r2SCAN+U+rVV10 predicts that V2O4F (Cm) has an average volume per atom of 12 Å^3/atom.
r2SCAN+U predicts that BaCu<sub>3</sub>O<sub>4</sub> (Cmmm, no. 65) (temperature: 300) (remark: without scattering by spins) has a maximum directional κ<sub>L</sub> at 300 K from the r2SCAN+U phonon Boltzmann transport equation of 7.12 W/(m K), a directionally averaged isotopically pure lattice thermal conductivity κ<sub>lat</sub> at 300 K from the Boltzmann transport equation with r²SCAN+U of 5.68 W/(m K), a BTE-calculated LTC along the a axis at 300 K using r2SCAN+U of 6.82 W/(m K), a lattice thermal conductivity along the b axis at 300 K (BTE, r2SCAN+U) of 7.12 W/(m K) and a r²SCAN+U Boltzmann transport lattice thermal conductivity κ<sub>lat</sub> along [001] at 300 K of 2.98 W/(m K).
DFT-HSE06 predicts that stannite-type Cu2GeS4Zn has a theoretical min. direct gap of 1.64 eV. When it is measured, the band gap is 2.25 eV (stannite, 300 K, direct).
DFT-HSE06 gives pyrochlore Nd<sub>2</sub>Zr<sub>2</sub>O<sub>7</sub> (remark: 4f levels left out) a theoretical min. direct gap of 5.17 eV.
DFT-r2SCAN predicts that Li2Al2GeP4 (I222) has a formation energy from the elements of -0.5 eV atom⁻¹.
DFT-r2SCAN predicts that Cu4Mo5O17 (P-1) has a formation energy from the elements of -1.7 eV atom⁻¹.
DFT-r2SCAN predicts that Cs2CuSbSe4 (Fddd) has a formation energy from the elements of -0.8 eV atom⁻¹.
DFT-r2SCAN gives monoclinic Co<sub>4</sub>Al<sub>13</sub> (C2/m, no. 12) a bulk modulus B<sub>0</sub> of 132 GPa.
r2SCAN+rVV10 gives TlEu<sub>6</sub>Ag<sub>3</sub>Te<sub>14</sub> (P6<sub>3</sub>/mcm, no. 193) a shear modulus G of 19 GPa and a Young's modulus (Y) of 50 GPa.
DFT-r2SCAN predicts that the (010) surface of Ti2Fe7Al2Si (Immm) has a surface energy γ of 2.4 J/m2.
DFT-r2SCAN gives a CuFe<sub>4</sub>AlS<sub>8</sub>(310) slab (F-43m, no. 216) a surface energy γ of 0.5 J/m2.
Boltzmann equation in r2SCAN gives wurtzite GaN (P6<sub>3</sub>mc, no. 186) (temperature: 300) a Tr(κ<sub>L</sub>)/3 (r2SCAN, T = 300 K) of 230.4 W/(m K), a smallest principal value of the lattice thermal conductivity tensor at 300 K from the Boltzmann transport equation with r²SCAN of 229.64 W/(m K), a κ<sub>L</sub>,max/κ<sub>L</sub>,min at 300 K (r2SCAN, BTE) of 1.01, a mean relative phonon linewidth at 300 K (BTE, r2SCAN) of 0.17 % and an off-diagonal share of the lattice thermal conductivity at 300 K from r2SCAN Boltzmann transport of 0.02 %. Experimentally, it has a thermal conductivity of 2 W/(cm K) (approximate).
r2SCAN+rVV10 gives Ag3P (I-43d) (no spin) an average volume per atom of 18 Å^3/atom.
Meep, on r2SCAN+rVV10 with the gap of HSE06 predicts that Sn<sub>3</sub>TeS<sub>6</sub> (C2, no. 5) has a wire-grid polarizer extinction ratio at 193 nm of 29.2 dB and a WGP transmission T (λ = 193 nm) of 28 %.
DFT-r2SCAN gives Pb<sub>2</sub>GeTa<sub>4</sub>O<sub>13</sub> (P2<sub>1</sub>, no. 4) a r2SCAN phonon thermal conductivity κ<sub>ph</sub> in the direction of best heat conduction at 300 K of 1.66 W/(m K).
r2SCAN+rVV10 gives AgZn<sub>2</sub>InSe<sub>4</sub> (I-4, no. 82) a bulk modulus B<sub>0</sub> of 61 GPa.
DFT-r2SCAN gives ThNF (R-3m, no. 166) a total magnetic moment per atom of 0.0 Bohr magnetons per atom.
DFT-r2SCAN predicts that Li<sub>3</sub>Lu<sub>6</sub>Ag<sub>3</sub>Mg<sub>20</sub>S<sub>32</sub> (R32, no. 155) (temperature: 300) has a largest principal value of the r2SCAN BTE lattice thermal conductivity tensor at 300 K of 1.52 W/(m K), a lattice contribution to the thermal conductivity at 300 K (directional average, single isotope per element, r2SCAN + BTE) of 1.37 W/(m K), a four-phonon contribution to the total scattering rate of heat-carrying phonons at 300 K (BTE, r2SCAN) of 17.0 %, a phonon MFP at 50% of cumulative κ<sub>L</sub> at 300 K from the Boltzmann transport equation with r2SCAN of 34.6 nm, a r2SCAN phonon thermal conductivity in the a direction at 300 K from Boltzmann transport theory of 1.29 W/(m K) and a b-axis κ<sub>l</sub> at T = 300 K obtained by solving the BTE with the r²SCAN functional of 1.29 W/(m K).
a learned potential, harmonic, on a structure that the potential relaxed and DFT didn't gives TeS<sub>2</sub>O<sub>8</sub> (P2/c, no. 13) a MLIP-predicted lowest ω<sub>opt</sub>(Γ) (< 0 if imaginary) of -44 1/cm, a highest Γ-point phonon frequency without LO-TO splitting (machine-learning potential) of 1424 1/cm, a phonon ω<sub>min</sub> over cell-doubling q (ML potential, < 0 if imaginary) of -72 1/cm, a largest imaginary phonon frequency from a machine-learning potential (given as negative, 0 if none) of -72 1/cm and a MLIP maximum phonon frequency of 1436 1/cm.
r2SCAN+rVV10 gives In2TeS4 (I4/m) a r2SCAN phonon thermal conductivity in the a direction at 300 K from Boltzmann transport theory of 3.98 W/(m K), a b-axis κ<sub>l</sub> at T = 300 K obtained by solving the BTE with the r²SCAN functional of 3.98 W/(m K), a κ<sub>L</sub>,c(300 K) from DFT (r2SCAN) + phonon BTE of 4.57 W/(m K), a phonon MFP at 50% of cumulative κ<sub>L</sub> at 300 K from the Boltzmann transport equation with r2SCAN of 50.6 nm, a lattice contribution to the thermal conductivity at 300 K (directional average, single isotope per element, r2SCAN + BTE) of 4.21 W/(m K) and a four-phonon contribution to the total scattering rate of heat-carrying phonons at 300 K (BTE, r2SCAN) of 9.0 %.
Boltzmann equation in r2SCAN predicts that TlGeTaO<sub>5</sub> (Pna2<sub>1</sub>, no. 33) (temperature: 300) has a r2SCAN average phonon linewidth-to-frequency ratio at 300 K of 3.8 % and an off-diagonal share of the lattice thermal conductivity at 300 K from r2SCAN Boltzmann transport of 62.20 %.
DFT-r2SCAN gives a Mg<sub>2</sub>SnTa<sub>2</sub>O<sub>9</sub>(100) slab (C2/c, no. 15) a surface energy γ of 1.2 J/m2.
DFT-r2SCAN gives BiSbS<sub>3</sub> (R3m, no. 160) an average volume per atom of 26 Å^3/atom.
DFT-r2SCAN gives Ba3Ti3H2O7 (P4/mmm) (remark: the magnetic order is undecided) a site magnetic moment (max.) of 0.56 μB, a saturation magnetic polarisation J<sub>s</sub> of 0.02 T, a magnitude of the spin polarisation of the Fermi-level density of states of 23 % and an energy gain of the FM state over the most stable alternative spin configuration of -3 meV per magnetic atom.
ensemble Monte Carlo (on r2SCAN's valleys corrected by HSE06) predicts that chalcopyrite BeSiAs2 (I-42d) (bands: hse06, direction: fastest, kelvin: 300, field: 100, length: 50) has a peak electron drift velocity of 1.12 10⁷ cm/s, an electric field to reach 90% of the maximum electron drift velocity of 46 kV/cm, an electron drift velocity reduction from E<sub>peak</sub> to 2E_peak of 6 %, an electron drift velocity v<sub>d</sub> at E = 100 kV/cm of 1.12 10⁷ cm/s, an average energy per electron in an electric field of 100 kV/cm of 0.162 eV and an average electron transit velocity for the first 50 nm traveled in a 100 kV/cm field of 1.24 10⁷ cm/s.
r2SCAN+U gives V<sub>2</sub>Mo<sub>2</sub>O<sub>11</sub> (C2/m, no. 12) a formation energy from the elements of -2.0 eV atom⁻¹.
HSEsol gives InAs3Te6 (Cm) a total magnetic moment per atom of 0.0 Bohr magnetons per atom.
DFT-r2SCAN gives Be<sub>3</sub>BAs<sub>4</sub> (I-42m, no. 121) a volumetric mass density of 4.33 g cm⁻³, an energy relative to competing phases of 240 meV per atom, a cohesive energy of 3.60 eV atom⁻¹ and an electronic density of states at the Fermi level N(E<sub>F</sub>) of 0.38 per eV per atom.
DFT-HSE06 predicts that Ta<sub>2</sub>O<sub>3</sub>Br<sub>3</sub> (P4/mmm, no. 123) has a theoretical min. direct gap of 1.75 eV and a volumetric mass density of 4.49 g cm⁻³.
DFT-r2SCAN predicts that Si<sub>4</sub>P<sub>4</sub>SeS (Cm, no. 8) has a volumetric mass density of 2.77 g cm⁻³, an energy relative to competing phases of 23 meV per atom and a cohesive energy of 4.06 eV atom⁻¹.
r2SCAN's bands fitted to HSE06's (with spin-orbit coupling) predicts that TaRe5Te8 (P1) (temperature: 600, bands: hse06, carriers: holes, doping: 19) has an electronic band gap used (HSE06 hybrid functional, spin-orbit effects included) of 0.70 eV.
DFT-r2SCAN predicts that LiLu2AgMg8S12 (C2) has a volumetric mass density of 3.93 g cm⁻³, an energy relative to competing phases of 17 meV per atom and a cohesive energy of 4.28 eV atom⁻¹.